Crystal  Symmetry  System  Method  Remark  Result
antipolar orthorhombic Hf0.5Zr0.5O2 (space group Pbca) in which lanthanum substitutes for 12.5% of the cations and fluorine for 6.25% of the anions  -  zero pressure, one Hf14Zr14La4O60F4 SQS  HSE06 on r²SCAN+rVV10 geometries  not checked against measurements  E − E_Pca2_1 0.9 meV per formula unit
perovskite SrTiO3 with 1 Cd for Sr in 8 formula units  -  stress-free, space group P-4m2, pseudocubic axes a ≤ b ≤ c  DFT (LDA)  not checked against measurements; functionals disagree on whether it's polar; omits the quantum motion that keeps real SrTiO3 non-polar; includes local shifts around the defects  P_ion (formal charges) 0.0 μC/cm²
adsorbate-free β-Ga2O3(010)  -  F atom (in C5HF6O2; bonded to C; F-C 1.33 Å; one of 3 alike) of reacted hexafluoroacetylacetone (enol) (split into C5HF6O2 (on Ga and O) and H (on O)), surface coverage 0.73 nm⁻²  r²SCAN ΔSCF on r²SCAN+rVV10 geometries  not checked against measurements; the surface is metastable, as it has a lower form; other products may be lower  F 1s binding energy shift relative to F bonded to C in gas-phase hexafluoroacetylacetone (1.34 Å from its heavy neighbor) -0.40 eV; initial-state part of the F 1s shift (relative to F bonded to C in gaseous Hhfac, 1.34 Å from its heavy neighbour) 0.56 eV; final-state (screening) part of the F 1s shift (relative to F bonded to C in gaseous Hhfac, 1.34 Å from its heavy neighbour) -0.96 eV
amorphous SiCN:H dielectric whose H atomic fraction is 39% (represented by Si36N22C28H54)  -  one He atom, at the migration bottleneck of one glass model, centred 1.88 Å from the nearest atom before gas insertion, tightest contact 2.17 Å from guest He to host H  transition-state theory on r²SCAN+rVV10  not checked against measurements; the glass is a bond-switching model; uncertain by an order of magnitude or more; a real film may be far more permeable  decadic logarithm of the gas permeability coefficient in mol·m⁻¹·s⁻¹·Pa⁻¹ for that cell at infinite dilution and 25 °C -15.3; decadic logarithm of the gas permeability coefficient in mol·m⁻¹·s⁻¹·Pa⁻¹ for that cell at infinite dilution and 200 °C -14.4; decadic logarithm of the gas permeability coefficient in mol·m⁻¹·s⁻¹·Pa⁻¹ for that cell at infinite dilution and 400 °C -13.9
monoclinic HfO2  P21/c  N dopant on an O site complexed with a H interstitial defect (N(O)–H(i)), charge +1, spin 1/2, on the O site with 3 Hf at a mean 2.08 Å, about C1 symmetry, nucleus: O with 3 Hf at 2.05 to 2.14 Å, 2.7 Å from the atom with the most spin  DD-PBE0 on HSE06 geometries  this charge is never the stable one  ¹⁷O A_iso -6.67 MHz; ¹⁷O dipolar hyperfine coupling T (A∥ = a_iso + 2T) -5.86 MHz; ¹⁷O quadrupolar coupling constant CQ 1.55 MHz; site spin magnetisation (Voronoi-cell integration) 0.033 electrons
amorphous In-Ga-O with In:Ga = 1:1  -  O atom (neighbours Ga at 1.88 Å (which has 4 O), Ga at 2.05 Å (5 O), In at 2.27 Å (6 O), In at 2.44 Å (6 O); 3.56 Å from the defect) at interstitial H (charge -1; as H on metal; nearest metals In at 1.9 Å, In at 2.0 Å, Ga at 2.6 Å, In at 2.9 Å and Ga at 3.4 Å)  LAK on r²SCAN geometries  such values missed their lab check; a learned potential made the glass; usually not the lowest form at this charge; includes a lasting rearrangement of the glass; the sign means little, as η is near 1  C_Q (e²qQ/h) of ¹⁷O -3.64 MHz; EFG asymmetry parameter η 0.92
acetic acid adsorbed on Mo(110), with half a layer of O in threefold hollows (2×1)  -  undissociated, 0.89 molecules/nm²  r²SCAN+rVV10  -  net Bader charge of the adsorbate 0.03 e; change in surface work function due to the adsorbate -0.94 eV
the transition state in the aqueous cleavage of the As-O bond of As(OH)2-OAs(OH)2 (a cluster model of the native oxide of a III-V compound of As) by HCl  -  3 further explicit waters, etchant at 1 mol/L, its parts already together, direct path with no adduct; at this point: As-Cl forms, As-O breaks and H transfer  B3LYP-D4/C-PCM  -  As-O bond distance (bond to the leaving group) 2.057 angstrom; magnitude of the imaginary frequency ν‡ 638 cm^-1; interatomic distance r(As-Cl) for the developing bond 2.612 angstrom; ∠(incoming group···central atom–leaving group) 171 deg
wurtzite-structure GaN with 8.33% of its cation sites occupied by Y  -  (0001) layer, -3% biaxial strain, one quasi-random Ga44Y4N48 structure, lowest polarization-inversion path found with no constraint on the path, 48 formula units  DFT (LDA)  not checked against measurements  ferroelectric switching barrier 110.0 meV per formula unit
Nb5P3  Pnma  -  rev-vdW-DF2  not checked against measurements  formation energy from the elements (from solid Nb and black phosphorus) -0.91 eV atom⁻¹
Si40C44H60 model of a-SiC:H at 42 at% H  -  reaction Si-CH3 + H2O → Si-OH + CH4 of one molecule with one Si-CH3 bond, at one 1.89 Å bond picked for a low product, with the attacked Si bonded to 3 C and 1 Si, and the leaving C to 3 H and 1 Si at angles of 107°, 107° and 119° to the bond, with the molecule beside it, before it reacts  r²SCAN+rVV10  the glass is a bond-switching model  distance between the attacked Si and the leaving C 1.91 angstrom; Si(attacked)–O(molecule) distance 2.29 angstrom; distance between the attacking molecule's oxygen and the transferring hydrogen 0.98 angstrom; distance between the leaving C and the transferred H 2.57 angstrom
rhombohedral ZnInGaO4  R3m  Li dopant on an In site (Li(In)), ordered structure, charge state -2, phonon-carrier scattering neglected, defect concentration 1×10²⁰ cm⁻³, directionally averaged  r²SCAN + T-matrix and Boltzmann transport  this method missed its lab check on dopants that give free carriers; the real, disordered material conducts heat much less well; rough, as an atom is too loosely held to be harmonic  lattice thermal conductivity κL at room temperature in the mass-only approximation for defect scattering 22.9 W/(m·K)
hydroxylated α-Al2O3(1-102) (4.1 terminal OH/nm², 4.1 bridging OH/nm²)  -  band of the bend of OH bonded to three Al (the lower in wavenumber of 2 such; 5 modes per cell), lateral cell size 1.2 nm²  rev-vdW-DF2  such values missed their lab check in r2SCAN+rVV10  intensity-weighted mean harmonic frequency 1087 cm^-1
Σ99 (771)/[1-10] symmetrical tilt grain boundary in face-centered cubic aluminum  -  -  DFT (PBEsol)  not checked against measurements  work of separation of the interface 1.93 J/m2
zinc-blende GaAs  -  Ba dopant on a Ga site (Ba(Ga))  G0W0@r²SCAN + r²SCAN relaxation energies  spin-orbit coupling matters here, and is left out; not converged with the cell's size; not checked against measurements  (0/−) CTL above the VBM 0.67 eV
gas-phase MoOF4···B(OH)(OSiH3)2 reactant complex leading to MoO(OB(OSiH3)2)F3 + HF  -  singlet; second reactant: a molecular model of boron's hydroxyl; surface modeled: silica  ωB97X-D3(BJ)  -  entropy change from the isolated reactants at 298 K and 1 bar -164.0 J/(mol K); sum of Hirshfeld charges on the atoms of the first reactant -0.10 e
bare Co(0001) versus methylated amorphous SiO2 (a model of SiOCH), with 2.8 Si-CH3 and 1.4 OH per nm²  -  initial uptake of bis(ethylcyclopentadienyl)ruthenium after the inhibitor ethanol (100 Pa; a layer with a one-molecule gap in each cell wherever it stays), 10 Pa precursor partial pressure  transition-state theory on r²SCAN+rVV10 (no better than guessing on published processes)  this method missed its lab check on sticking probabilities; first steps on ideal surfaces, not a film's selectivity; one patch of a glass that a learned potential made; the slab may have a lower form; this approach missed its lab check on selectivity; uptake on Co(0001) is rough; uptake on SiOCH is rough  log10(R_Co(0001)/R_SiOCH) for uptake at 250 °C 5.9; log10(R_Co(0001)/R_SiOCH) for uptake at 350 °C 4.1
Sc-doped polar orthorhombic Hf0.5Zr0.5O2 (Pca2₁) with Sc on 6.25% of cation sites and charge-compensating vacancies on 1.56% of O sites  -  (001) film with εxx = εyy = -1% in the film plane, one Hf15Zr15Sc2O63 SQS supercell, homogeneous reversal, former spacer layers carrying the polarization afterwards and former polar layers acting as spacers  r²SCAN+rVV10  this method missed its lab check; real films switch at far lower fields  forward-switching intrinsic Ec, from the steepest gradient of the energy–polarization path 11.7 MV/cm; homogeneous-switching coercive field from the path's steepest slope, backward 11.2 MV/cm
cubic NiSi2  Fm-3m  free-standing (111) slab, 0.62 nm thick,, 6-atomic-layer slab, both surfaces Si-terminated, unrelaxed spacing of 0.78 Å to the subsurface Ni layer, ordered F adlayer (8 atoms/nm²) on the top surface, T = 300 K, transport along [10-1]  RPBE on rescaled r²SCAN geometries  not checked against measurements; for the clean film: a slightly lower magnetic state may exist  ballistic conductance ratio G/G_clean (same crystallographic direction) 0.991
NiCl adsorbed on Al/Ni-terminated NiAl(110) precovered with 7.5 Al(CH3) per nm²  -  0.94 nm² cell  rev-vdW-DF2  this method missed its lab check on clean surfaces; the layer rearranges into a higher form than its reference, and a lower one may exist; an adsorbed state may be short-lived  reaction energy of formation from solid nickel, gaseous HCl and gaseous H2 -0.39 eV; change in adsorption energy relative to the clean surface (positive = weaker binding) 0.09 eV
gaseous BCl2(NEt2)  -  name: dichloro(diethylamino)borane  ωB97X-D3(BJ)  -  boron–chlorine distance (centre to ligand) 1.772 angstrom; distance between B and N 1.386 angstrom; Cl–B–Cl valence angle 117 deg; angle subtended at B by Cl and N 122 deg
rhombohedral YOF  R-3m  Sn on Y's site  DD-RSH-CAM  -  distance between Sn and its nearest neighbor O in the +1 charge state 1.98 angstrom; Sn dopant offset from the lattice site at q = +1 0.19 angstrom; distance between Sn and its nearest neighbor O in the -1 charge state 2.13 angstrom; Sn dopant offset from the lattice site at q = -1 0.14 angstrom
an O vacancy in amorphous In-Ga oxide (In:Ga = 1:5)  -  mean over samples  r²SCAN + transition-state theory  a learned potential made the glass; not checked against measurements  log₁₀ Dq (cm² s⁻¹), q = +2, at 100 °C -22.0; log₁₀ Dq (cm² s⁻¹), q = +2, at 200 °C -17.7; log₁₀ Dq (cm² s⁻¹), q = +2, at 300 °C -14.9; log₁₀ Dq (cm² s⁻¹), q = +2, at 400 °C -13.0
interstitial hydrogen in amorphous indium zinc oxide (In:Zn = 1:5)  -  mean over samples  DD-PBE0 + transition-state theory with r²SCAN prefactors  a learned potential made the glass; the activation energy is too high, to judge by measurements  Arrhenius activation energy of the defect diffusivity (q = +1, 100–400 °C) 1.13 eV
pseudomorphically strained V thin film on an adsorbate-free Ti-terminated TiN(111) substrate  -  3 monolayers  r²SCAN+rVV10  the slab's magnetism may be an artefact  workfunction 3.69 eV; nearest-neighbor distance from the first layer to substrate Ti 2.67 angstrom; mean Bader charge per first-layer atom -0.23 e; size of the outermost atomic layer's Hirshfeld spin moment, per atom 2.39 μB; surface-layer d-band centre with respect to the Fermi level 0.79 eV
bare W(110)  -  reaction HfCp(NMe2)3 → C11H22HfN3* + H* (by C-H scission; HfCp(NMe2)3 = (cyclopentadienyl)tris(dimethylamido)hafnium) at a full inhibitor layer of 1,2,4-triazole (bound by triazole → C2H3N3*; 2.7 per nm²), less one molecule per cell,, 1.48 nm² cell, gas at 10 Pa  transition-state theory on r²SCAN+rVV10  not checked against measurements; with estimated vibrations  log10 of the net rate per site in s⁻¹ at 150 °C, ignoring competing reactions 4.1; log10 of the net rate per site in s⁻¹ at 250 °C, ignoring competing reactions 4.1; log10 of the net rate per site in s⁻¹ at 350 °C, ignoring competing reactions 4.0
Si-O bond breaking by H2SO4(aq) in SiO2 modeled as a Si(OH)F2-OSiH3 cluster  -  3 extra explicit H2O, [preassociated etchant] = 1 M, associative mechanism  ωB97M-V/C-PCM//B3LYP-D4  this method missed its lab check  overall free-energy barrier ΔG‡ (25 °C, largest climb from the reactants or any earlier minimum) 70.0 kJ mol⁻¹; log10 k (Eyring, per bond, k in s⁻¹, 25 °C, 1 M preassociated etchant) 0.5
wurtzite GaN  P63mc  interstitial Co, charge +2, spin 3/2, about C3v symmetry, nucleus: Ga with 4 N at 1.90 to 2.02 Å and 1 Co at 2.58 Å, 2.58 Å from the atom with the most spin, mean of 3 alike  DD-PBE0 on HSE06 geometries  -  site spin magnetisation (Voronoi-cell integration) -0.002 electrons
pristine TiN (100) facet  -  surface Ti atom (bonded to 5 N, and to O of the adsorbate; 0.1 Å below the adsorbate-free surface's top heavy atom; one of 3 alike) beside intact adsorbed tricarbonyl(1,3-cyclohexadiene)ruthenium, surface coverage 0.86 nm⁻²  RPBE ΔSCF on r²SCAN+rVV10 geometries  its lab check passed, but had no case like this; its calibration, in a metal, may not carry over  binding energy Eb of the titanium 2p3/2 level with respect to the Fermi energy after calibration to one experimental line 454.90 eV
bare (0001)-oriented cobalt surface  -  ordered monolayer of the thiol C2H6S (R-SH → RS* + ½ H2, R = ethyl)  r²SCAN+rVV10 on rev-vdW-DF2 geometries  not checked against measurements; a small difference, which magnifies errors  reaction energy per additional molecule as coverage goes from 3.81 to 4.76 nm⁻² (negative if favourable) -1.8 eV; reaction energy per additional molecule as coverage goes from 4.76 to 5.44 nm⁻² (negative if favourable) -1.5 eV
Ge-H oxidation of GeH(GeH3)F-H (Ge cluster model) by H2O2(aq)  -  3 additional explicit water molecules, 1 M etchant, stepwise oxidation  ωB97M-V/C-PCM//B3LYP-D4  this method missed its lab check  reactant-complex free energy at 25 °C, referenced to the free reactants 26.1 kJ mol⁻¹; G(adduct intermediate) − G(separated reactants) at 25 °C 79.2 kJ mol⁻¹; free energy of the product complex with respect to the isolated reactants at 25 °C -353.6 kJ mol⁻¹
cubic Cu  Fm-3m  F-P complex formed by replacing two Cu atoms with one F and one P, 108-site supercell, pair separation 3.22 Å, lattice-site separation 3.57 Å, 4 common host neighbors  DFT (r2SCAN)  this method missed its lab check on indium's pairs in Cu and Ag  binding energy Eb (positive values indicate an attractive interaction) 0.191 eV